Crystal  Symmetry  Theory  Result
YCu9In2  R-3m  DFT-r2SCAN  5p orbital population per In atom (occupied states) 2.6; In 5p-band center vs. E<sub>F</sub> (occupied states) -3.69 eV
SrAu<sub>2</sub>Ga<sub>2</sub>  I4/mmm  DFT-r2SCAN  5d orbital population per Au atom (occupied states) 9.6; Au 5d-band center vs. E<sub>F</sub> (occupied states) -4.91 eV; 4s orbital population per Ga atom (occupied states) 1.4; Ga 4s-band center vs. E<sub>F</sub> (occupied states) -6.50 eV; 4p orbital population per Ga atom (occupied states) 2.6; Ga 4p-band center vs. E<sub>F</sub> (occupied states) -2.99 eV
C<sub>9</sub>H<sub>5</sub>ClINO  P2<sub>1</sub>/c  r2SCAN+rVV10  2p orbital population per C atom (occupied states) 2.7; C 2p-band center vs. VBM (occupied states) -4.96 eV; 1s orbital population per H atom (occupied states) 0.7; H 1s-band center vs. VBM (occupied states) -5.78 eV; 2p orbital population per O atom (occupied states) 3.9; O 2p-band center vs. VBM (occupied states) -5.90 eV
Ru4Ga3Al  Pmmm  DFT-r2SCAN  3p orbital population per Al atom (occupied states) 1.9; Al 3p-band center vs. E<sub>F</sub> (occupied states) -3.88 eV
K<sub>3</sub>La<sub>2</sub>YS<sub>6</sub>  C2/m  r2SCAN+rVV10  3p orbital population per K atom (occupied states) 6.0; K 3p-band center vs. VBM (occupied states) -12.47 eV; 5d orbital population per La atom (occupied states) 1.7; 4f orbital population per La atom (occupied states) 0.2; La 4f-band center vs. VBM (occupied states) -0.63 eV; 4d orbital population per Y atom (occupied states) 1.7
Ag<sub>2</sub>Mn(BO<sub>3</sub>)<sub>2</sub>  R-3  r2SCAN+U  2p orbital population per O atom (occupied states) 5.0; O 2p-band center vs. VBM (occupied states) -3.79 eV
ZrPtCuZn  F-43m  DFT-r2SCAN  3d orbital population per Zn atom (occupied states) 10; Zn 3d-band center vs. E<sub>F</sub> (occupied states) -7.24 eV
Li3AgBr4  Pmn21  r2SCAN+rVV10  4d orbital population per Ag atom (occupied states) 9.9; Ag 4d-band center vs. VBM (occupied states) -1.54 eV; 4p orbital population per Br atom (occupied states) 5.7; Br 4p-band center vs. VBM (occupied states) -1.86 eV
YbCo<sub>2</sub>Si<sub>2</sub>  I4/mmm  DFT-r2SCAN  3p orbital population per Si atom (occupied states) 2.9; Si 3p-band center vs. E<sub>F</sub> (occupied states) -3.68 eV
FeRhAs6  C2/m  DFT-r2SCAN  4p orbital population per As atom (occupied states) 3.3; As 4p-band center vs. E<sub>F</sub> (occupied states) -3.58 eV
Rb3Pm3PaS8  R-3m  r2SCAN+rVV10  4p orbital population per Rb atom (occupied states) 6.0; Rb 4p-band center vs. VBM (occupied states) -12.03 eV; 5d orbital population per Pm atom (occupied states) 1.8; 6d orbital population per Pa atom (occupied states) 2.4; 5f orbital population per Pa atom (occupied states) 1.8; Pa 5f-band center vs. VBM (occupied states) -1.31 eV
Y<sub>2</sub>RhIr<sub>3</sub>Ge<sub>4</sub>  P-4m2  DFT-r2SCAN  4d orbital population per Y atom (occupied states) 2.0; Y 4d-band center vs. E<sub>F</sub> (occupied states) -2.76 eV; 4d orbital population per Rh atom (occupied states) 8.4; Rh 4d-band center vs. E<sub>F</sub> (occupied states) -2.88 eV; 5d orbital population per Ir atom (occupied states) 8.1; Ir 5d-band center vs. E<sub>F</sub> (occupied states) -3.15 eV
Fr<sub>2</sub>Ag<sub>2</sub>HfSe<sub>4</sub>  C222  r2SCAN+rVV10  4d orbital population per Ag atom (occupied states) 9.8; Ag 4d-band center vs. VBM (occupied states) -3.41 eV; 5d orbital population per Hf atom (occupied states) 2.9; 4p orbital population per Se atom (occupied states) 4.8; Se 4p-band center vs. VBM (occupied states) -2.06 eV
C<sub>11</sub>H<sub>14</sub>AuCl<sub>4</sub>NOS  P-1  r2SCAN+rVV10  3p orbital population per Cl atom (occupied states) 5.4; Cl 3p-band center vs. VBM (occupied states) -1.67 eV
Ti<sub>2</sub>AuZn<sub>6</sub>  Cmmm  DFT-r2SCAN  3d orbital population per Ti atom (occupied states) 3.2; Ti 3d-band center vs. E<sub>F</sub> (occupied states) -1.21 eV; 5d orbital population per Au atom (occupied states) 9.7; Au 5d-band center vs. E<sub>F</sub> (occupied states) -5.38 eV; 3d orbital population per Zn atom (occupied states) 10; Zn 3d-band center vs. E<sub>F</sub> (occupied states) -7.55 eV
Cu6Zn5In  Cmmm  DFT-r2SCAN  3d orbital population per Cu atom (occupied states) 9.8; Cu 3d-band center vs. E<sub>F</sub> (occupied states) -3.48 eV; 3d orbital population per Zn atom (occupied states) 10; Zn 3d-band center vs. E<sub>F</sub> (occupied states) -7.79 eV; 5s orbital population per In atom (occupied states) 1.4; In 5s-band center vs. E<sub>F</sub> (occupied states) -6.75 eV
CaLa5Se6  C2/m  r2SCAN+rVV10  5d orbital population per La atom (occupied states) 2.1; 4f orbital population per La atom (occupied states) 0.2; La 4f-band center vs. E<sub>F</sub> (occupied states) -2.45 eV; 4p orbital population per Se atom (occupied states) 4.6; Se 4p-band center vs. E<sub>F</sub> (occupied states) -4.42 eV
BaAgGa<sub>2</sub>  R-3m  DFT-r2SCAN  4p orbital population per Ga atom (occupied states) 2.5; Ga 4p-band center vs. E<sub>F</sub> (occupied states) -2.23 eV
PdGa<sub>2</sub>  Fm-3m  DFT-r2SCAN  4d orbital population per Pd atom (occupied states) 9.2; Pd 4d-band center vs. E<sub>F</sub> (occupied states) -3.93 eV; 4s orbital population per Ga atom (occupied states) 1.1; Ga 4s-band center vs. E<sub>F</sub> (occupied states) -6.54 eV; 4p orbital population per Ga atom (occupied states) 1.9; Ga 4p-band center vs. E<sub>F</sub> (occupied states) -3.57 eV
Fe<sub>2</sub>Ni<sub>8</sub>Si  C2/m  DFT-r2SCAN  3d orbital population per Fe atom (occupied states) 6.6; Fe 3d-band center vs. E<sub>F</sub> (occupied states) -3.43 eV; 3d orbital population per Ni atom (occupied states) 8.8; Ni 3d-band center vs. E<sub>F</sub> (occupied states) -2.33 eV; 3p orbital population per Si atom (occupied states) 3.2; Si 3p-band center vs. E<sub>F</sub> (occupied states) -5.05 eV
Bi<sub>6</sub>Zn<sub>3</sub>Fe<sub>4</sub>O<sub>24</sub>  P-1  r2SCAN+U  3d orbital population per Fe atom (occupied states) 5.6; Fe 3d-band center vs. VBM (occupied states) -5.51 eV; 2p orbital population per O atom (occupied states) 5.0; O 2p-band center vs. VBM (occupied states) -2.57 eV
SrCaPCl  P3m1  r2SCAN+rVV10  3p orbital population per P atom (occupied states) 5.0; P 3p-band center vs. VBM (occupied states) -0.57 eV; 3p orbital population per Cl atom (occupied states) 5.8; Cl 3p-band center vs. VBM (occupied states) -4.43 eV
La<sub>5</sub>Al<sub>2</sub>  Ibam  DFT-r2SCAN  5d orbital population per La atom (occupied states) 2.3; La 5d-band center vs. E<sub>F</sub> (occupied states) -1.15 eV; 4f orbital population per La atom (occupied states) 0.1; La 4f-band center vs. E<sub>F</sub> (occupied states) -0.78 eV; 3p orbital population per Al atom (occupied states) 2.1; Al 3p-band center vs. E<sub>F</sub> (occupied states) -1.30 eV
Rb<sub>2</sub>PaNpTe<sub>4</sub>  P2/m  r2SCAN+rVV10  4p orbital population per Rb atom (occupied states) 6.0; Rb 4p-band center vs. E<sub>F</sub> (occupied states) -12.67 eV; 6d orbital population per Pa atom (occupied states) 2.4; 5f orbital population per Pa atom (occupied states) 1.9; Pa 5f-band center vs. E<sub>F</sub> (occupied states) -0.75 eV; 6d orbital population per Np atom (occupied states) 2.0